Within a collision-limit estimate on CCSD(T)//PBE0-D3(BJ), the gas-phase reaction SiHCl3 → SiHCl2 + Cl (remark: not checked against measurements) is found to have a maximum possible log10 k∞ at 200 °C, k∞ in s⁻¹ of -32.9, a maximum possible log10 k∞ at 300 °C, k∞ in s⁻¹ of -24.1 and a maximum possible log10 k∞ at 400 °C, k∞ in s⁻¹ of -17.9.
the gas-phase reaction RhCp(vtms)(CO) → RhCp(vtms) + CO (vtms: vinyltrimethylsilane) was studied in a collision-limit estimate on ωB97M-V//PBE0-D3(BJ) (remark: not checked against measurements), where its maximum possible log10 k∞ at 200 °C, k∞ in s⁻¹ equals 0.9, its maximum possible log10 k∞ at 300 °C, k∞ in s⁻¹ equals 3.9 and its maximum possible log10 k∞ at 400 °C, k∞ in s⁻¹ equals 5.9.
Within a collision-limit estimate on r2SCAN-D4//PBE0-D3(BJ), the gas-phase reaction SiH2Me2 → SiH2Me + Me (remark: not checked against measurements) is found to have a maximum possible log10 k∞ at 200 °C, k∞ in s⁻¹ of -19.6, a maximum possible log10 k∞ at 300 °C, k∞ in s⁻¹ of -12.9 and a maximum possible log10 k∞ at 400 °C, k∞ in s⁻¹ of -8.2.
Within a collision-limit estimate on PBE0-D3(BJ), the gas-phase reaction ZnHCl → ZnH + Cl (remark: not checked against measurements) is found to have a maximum possible log10 k∞ at 200 °C, k∞ in s⁻¹ of -32.9, a maximum possible log10 k∞ at 300 °C, k∞ in s⁻¹ of -24.3 and a maximum possible log10 k∞ at 400 °C, k∞ in s⁻¹ of -18.3.
the gas-phase reaction SnCl4(thf) → SnCl4 + THF (thf: tetrahydrofuran) was studied in a collision-limit estimate on r2SCAN-D4//PBE0-D3(BJ) (remark: not checked against measurements), where its maximum possible log10 k∞ at 200 °C, k∞ in s⁻¹ equals 12.4.
Within a collision-limit estimate on ωB97M-V//PBE0-D3(BJ), the gas-phase reaction Mo(OtBu)4 → Mo(OtBu)3 + OtBu (remark: not checked against measurements; a ground state's spin is unsure) is found to have a maximum possible log10 k∞ at 200 °C, k∞ in s⁻¹ of -14.8, a maximum possible log10 k∞ at 300 °C, k∞ in s⁻¹ of -8.6 and a maximum possible log10 k∞ at 400 °C, k∞ in s⁻¹ of -4.2.
the gas-phase reaction Al(NMe2)(OH)2 → Al(OH)2 + NMe2 was studied in a collision-limit estimate on ωB97M-V//PBE0-D3(BJ) (remark: not checked against measurements), where its maximum possible log10 k∞ at 200 °C, k∞ in s⁻¹ equals -23.9, its maximum possible log10 k∞ at 300 °C, k∞ in s⁻¹ equals -16.5 and its maximum possible log10 k∞ at 400 °C, k∞ in s⁻¹ equals -11.2.
Within a collision-limit estimate on r2SCAN-D4//PBE0-D3(BJ), the gas-phase reaction SnH3Br → SnH3 + Br (remark: not checked against measurements) is found to have a maximum possible log10 k∞ at 200 °C, k∞ in s⁻¹ of -20.0, a maximum possible log10 k∞ at 300 °C, k∞ in s⁻¹ of -13.7 and a maximum possible log10 k∞ at 400 °C, k∞ in s⁻¹ of -9.3.
the gas-phase reaction HfCp2Me2 → HfCpMe2 + Cp was studied in a collision-limit estimate on CCSD(T)//PBE0-D3(BJ) (remark: not checked against measurements), where its maximum possible log10 k∞ at 200 °C, k∞ in s⁻¹ equals -27.2, its maximum possible log10 k∞ at 300 °C, k∞ in s⁻¹ equals -18.7 and its maximum possible log10 k∞ at 400 °C, k∞ in s⁻¹ equals -12.8.
Within a collision-limit estimate on PBE0-D3(BJ), the gas-phase reaction Ru(C6H6)(dmbd) → Ru(dmbd) + C6H6 (dmbd: 2,3-dimethylbutadiene) (remark: not checked against measurements) is found to have a maximum possible log10 k∞ at 200 °C, k∞ in s⁻¹ of -13.3, a maximum possible log10 k∞ at 300 °C, k∞ in s⁻¹ of -7.7 and a maximum possible log10 k∞ at 400 °C, k∞ in s⁻¹ of -3.7.
Within a collision-limit estimate on r2SCAN-D4//PBE0-D3(BJ), the gas-phase reaction Ti(NHMe)(OMe)3 → Ti(OMe)3 + NHMe (remark: not checked against measurements) is found to have a maximum possible log10 k∞ at 200 °C, k∞ in s⁻¹ of -14.2, a maximum possible log10 k∞ at 300 °C, k∞ in s⁻¹ of -8.2 and a maximum possible log10 k∞ at 400 °C, k∞ in s⁻¹ of -3.9.
the gas-phase reaction AlMe(OMe)2 → Al(OMe)2 + Me was studied in a collision-limit estimate on PBE0-D3(BJ) (remark: not checked against measurements), where its maximum possible log10 k∞ at 200 °C, k∞ in s⁻¹ equals -19.6, its maximum possible log10 k∞ at 300 °C, k∞ in s⁻¹ equals -13.1 and its maximum possible log10 k∞ at 400 °C, k∞ in s⁻¹ equals -8.5.
Within a collision-limit estimate on r2SCAN-D4//PBE0-D3(BJ), the gas-phase reaction SnMe3(Me-amd) → SnMe3 + Me-amd (Me-amd: N,N'-dimethylacetamidinato) (remark: not checked against measurements) is found to have a maximum possible log10 k∞ at 200 °C, k∞ in s⁻¹ of -11.2, a maximum possible log10 k∞ at 300 °C, k∞ in s⁻¹ of -5.8 and a maximum possible log10 k∞ at 400 °C, k∞ in s⁻¹ of -2.0.
the gas-phase reaction WCl2(OiPr)4 → WCl2(OiPr)3 + OiPr was studied in a collision-limit estimate on r2SCAN-D4//PBE0-D3(BJ) (remark: not checked against measurements), where its maximum possible log10 k∞ at 200 °C, k∞ in s⁻¹ equals -15.8, its maximum possible log10 k∞ at 300 °C, k∞ in s⁻¹ equals -9.4 and its maximum possible log10 k∞ at 400 °C, k∞ in s⁻¹ equals -5.0.
the gas-phase reaction AsH2(SiMe3) → AsH2 + SiMe3 was studied in a collision-limit estimate on ωB97M-V//PBE0-D3(BJ) (remark: not checked against measurements), where its maximum possible log10 k∞ at 200 °C, k∞ in s⁻¹ equals -13.9, its maximum possible log10 k∞ at 300 °C, k∞ in s⁻¹ equals -8.4 and its maximum possible log10 k∞ at 400 °C, k∞ in s⁻¹ equals -4.5.
the gas-phase reaction [AlMe2Br]2 → 2 AlMe2Br was studied in a collision-limit estimate on ωB97M-V//PBE0-D3(BJ) (remark: not checked against measurements), where its maximum possible log10 k∞ at 200 °C, k∞ in s⁻¹ equals 5.8, its maximum possible log10 k∞ at 300 °C, k∞ in s⁻¹ equals 8.1 and its maximum possible log10 k∞ at 400 °C, k∞ in s⁻¹ equals 9.7.
Within a collision-limit estimate on ωB97M(2)//PBE0-D3(BJ), the gas-phase reaction Bi(OH)3 → Bi(OH)2 + OH (remark: not checked against measurements) is found to have a maximum possible log10 k∞ at 200 °C, k∞ in s⁻¹ of -18.6, a maximum possible log10 k∞ at 300 °C, k∞ in s⁻¹ of -12.2 and a maximum possible log10 k∞ at 400 °C, k∞ in s⁻¹ of -7.7.
Within a collision-limit estimate on r2SCAN-D4//PBE0-D3(BJ), the gas-phase reaction AgCl(C2Me2) → AgCl + butyne (C2Me2: 2-butyne, butyne: 2-butyne) (remark: not checked against measurements) is found to have a maximum possible log10 k∞ at 200 °C, k∞ in s⁻¹ of 2.4, a maximum possible log10 k∞ at 300 °C, k∞ in s⁻¹ of 4.9 and a maximum possible log10 k∞ at 400 °C, k∞ in s⁻¹ of 6.7.
Within a collision-limit estimate on PBE0-D3(BJ), the gas-phase reaction [AlCl2(OtBu)]2 → 2 AlCl2(OtBu) (remark: not checked against measurements) is found to have a maximum possible log10 k∞ at 200 °C, k∞ in s⁻¹ of -13.2, a maximum possible log10 k∞ at 300 °C, k∞ in s⁻¹ of -7.2 and a maximum possible log10 k∞ at 400 °C, k∞ in s⁻¹ of -3.0.
Within a collision-limit estimate on PBE0-D3(BJ), the gas-phase reaction [In(OEt)]2 → 2 In(OEt) (remark: not checked against measurements) is found to have a maximum possible log10 k∞ at 200 °C, k∞ in s⁻¹ of 2.5, a maximum possible log10 k∞ at 300 °C, k∞ in s⁻¹ of 5.3 and a maximum possible log10 k∞ at 400 °C, k∞ in s⁻¹ of 7.3.
Within a collision-limit estimate on CCSD(T)//PBE0-D3(BJ), the gas-phase reaction Be(NMe2)2 → Be(NMe2) + NMe2 (remark: not checked against measurements) is found to have a maximum possible log10 k∞ at 200 °C, k∞ in s⁻¹ of -27.6, a maximum possible log10 k∞ at 300 °C, k∞ in s⁻¹ of -19.3 and a maximum possible log10 k∞ at 400 °C, k∞ in s⁻¹ of -13.5.
Within a collision-limit estimate on ωB97M-V//PBE0-D3(BJ), the gas-phase reaction W(NtBu)2(OH)2 → W(NtBu)2(OH) + OH (remark: not checked against measurements) is found to have a maximum possible log10 k∞ at 200 °C, k∞ in s⁻¹ of -31.9, a maximum possible log10 k∞ at 300 °C, k∞ in s⁻¹ of -23.0 and a maximum possible log10 k∞ at 400 °C, k∞ in s⁻¹ of -16.8.
Within a collision-limit estimate on CCSD(T)//PBE0-D3(BJ), the gas-phase reaction Zr(MeCp)Me3 → Zr(MeCp)Me2 + Me (remark: not checked against measurements) is found to have a maximum possible log10 k∞ at 200 °C, k∞ in s⁻¹ of -14.8, a maximum possible log10 k∞ at 300 °C, k∞ in s⁻¹ of -9.0 and a maximum possible log10 k∞ at 400 °C, k∞ in s⁻¹ of -5.0.
the gas-phase reaction WHCl5 → WCl5 + H was studied in a collision-limit estimate on ωB97M-V//PBE0-D3(BJ) (remark: not checked against measurements; spin-orbit coupling is treated only roughly), where its maximum possible log10 k∞ at 200 °C, k∞ in s⁻¹ equals 1.8, its maximum possible log10 k∞ at 300 °C, k∞ in s⁻¹ equals 4.3 and its maximum possible log10 k∞ at 400 °C, k∞ in s⁻¹ equals 6.0.